First-principles data

r2SCAN meta-GGA predicts that IrBa3K3O8 in No. 166 has a shortest Ir–O bond length of 1.93 Å, a shortest Ba–O bond length of 2.55 Å and a shortest K–O bond length of 2.77 Å.
r2SCAN meta-GGA predicts that Al2Cu in No. 139 has a color coordinate L* of 89, an a* value of 6, a yellowness (b*) of 0.00 and a CIELAB chroma C* of 6.
r2SCAN meta-GGA predicts that SnIr2Ge in No. 59 has a ratio of absorption cross-section to particle volume for a small sphere suspended in water at wavelengths of 400 to 700 nm of 17 μm²/μm³ and a ratio of absorption cross-section to particle volume for a small sphere suspended in water at wavelengths of 700 to 1350 nm of 5.9 μm²/μm³.
r2SCAN meta-GGA predicts that Ga2Pd8Te in No. 71 has a density of states at the Fermi energy of 0.37 per eV per atom.
r2SCAN meta-GGA predicts that Ce4N2Se3 in No. 15 has an electron occupation of the 5d subshell per cerium atom of 1.5, a band center ε_5d − EF of occupied Ce states of -3.60 eV, an electron occupation of the 4f subshell per cerium atom of 1.2, a band center ε_4f − EF of occupied Ce states of -0.57 eV, an electron occupation of the 2p subshell per nitrogen atom of 3.8 and a band center ε_2p − EF of occupied N states of -3.10 eV.
HSE06 hybrid DFT gives C8H10Cl2N6Zn in No. 15 a calculated smallest direct gap of 4.10 eV and a calculated E_gap with SO coupling of 3.93 eV.
r²SCAN+U shifted to the HSE06 gap gives V2MnSrNa2O8 in No. 14 a RI at 589 nm (along a) of 2.02, a nc(589 nm) of 2.04 and a b-axis refractive index at 589 nm of 2.04.
r2SCAN meta-GGA predicts that Sn2Ni2Th in No. 129 has an ε2^inter(0.5 eV) of 47, an ε2^inter(0.75 eV) of 30, an ε2^inter(1 eV) of 22, an ε2^inter(1.25 eV) of 20, an ε2^inter(1.5 eV) of 20 and an ε2^inter(2 eV) of 15.